DFT results

- InGaZnO4 quenched into the amorphous state at 3 K ps⁻¹, O atom (neighbours Ga at 1.88 Å (which has 5 O), Zn at 1.96 Å (4 O), Zn at 2.02 Å (4 O), In at 2.23 Å (6 O)), pristine structure from quench run 1: r²SCAN ΔSCF (remark: not checked against measurements; a learned potential made the glass) O 1s XPS binding energy shift vs. the mean over O atoms in the defect-free film 0.47 eV